Calculations on SrLaPtAs2 (space group C2/m) with r²SCAN yield a density of 7.53 g/cm³, an energy above competing phases of 86 meV/atom, a cohesive energy of 4.78 eV/atom and a states at Fermi level of 0.12 per eV per atom.